DFT results

With GGA-PBEsol, we obtain for a chalcopyrite MgGeAs2(110) slab (8.4 Å film) a valence band maximum below the vacuum level of 5.20 eV.